Calculated properties

## SrMgSe2 (R-3m), under -1.5% of biaxial strain in the (0001) plane ({111} on the underlying cubic axes)
PBEsol results
unit-cell edge length a: 4.063 angstrom
c-axis length: 20.40 angstrom

## CuPt-ordered InAs0.5Sb0.5 (11-20), slab thickness = 4.5 Å
PBEsol results
surface energy: 0.4 J/m2

## MnFePdNi (Pmm2), (110) surface, 4.3 Å film
PET-OMat-S (machine-learned potential) results
surface energy: 1.6 J/m2

## SnGe (R-3m), In substituting for Sn, 1 in 14
PBEsol results
substitution energy: 0.3 eV